Computed values

formula, symmetry, case, theory, result, lab value
ordered InSe₀.₅S₀.₅, P6̄m2, "neutral interstitial S, periodic cell with 32 atoms", PBE+D3(BJ), calculated widest gap near the Fermi level 0.551 eV; calculated gap between filled and empty levels 0.551 eV, -
WMo3SeTe7, P3m1, "neutral Te vacancy (site 1 of 7), 36-atom cell", HSE06, calculated widest gap near the Fermi level 0.830 eV; calculated gap between filled and empty levels 0.830 eV; net spin moment of the cell 2 μB; largest spin moment on one atom 0.804 μB, -
WS2, P63/mmc, under -1.5% of biaxial strain in the (0001) plane, vdW-DF-cx, calculated widest gap near the Fermi level 0.908 eV; calculated gap between filled and empty levels 0.908 eV, unstrained WS2 (P63/mmc): band gap = 1.3 eV (approximate)
B₆P₅N, Cm, "P-site S (site 3 of 3), dopant: S, 20%", GFN1-xTB (tight binding), calculated widest gap near the Fermi level 1.026 eV; calculated gap between filled and empty levels 0.000 eV, -
TiSiO₄, Cmmm, -, HSE06, calculated widest gap near the Fermi level 2.640 eV; calculated gap between filled and empty levels 2.640 eV, -
thortveitite-type In₂Si₂O₇, -, -, PBE, calculated widest gap near the Fermi level 2.775 eV; calculated gap between filled and empty levels 2.775 eV, -
ZnAlInSe4, I-4, "neutral Al-on-In antisite, 35-atom cell", mBJ, calculated widest gap near the Fermi level 2.659 eV; calculated gap between filled and empty levels 2.659 eV, -
GaAlS₃, R3c, "neutral Ga vacancy, periodic cell with 40 atoms", r²SCAN+D3(BJ)-ATM, calculated widest gap near the Fermi level 1.960 eV; calculated gap between filled and empty levels 0.000 eV, -
FeSbO4, Cmmm, -, r²SCAN0, calculated widest gap near the Fermi level 4.327 eV; calculated gap between filled and empty levels 4.327 eV; largest spin moment on one atom 4.325 μB, -
MgV2O6, C2/m, "neutral O vacancy (3-fold site), 27-atom cell", r2SCAN, calculated widest gap near the Fermi level 2.390 eV; calculated gap between filled and empty levels 0.377 eV, -
W2SSe3, Pmn21, "neutral Se vacancy (site 3 of 3), 24-atom cell", optB88-vdW, calculated widest gap near the Fermi level 0.610 eV; calculated gap between filled and empty levels 0.610 eV, -
GeSi2N4, Pm, -, LDA, calculated widest gap near the Fermi level 3.441 eV; calculated gap between filled and empty levels 3.441 eV, -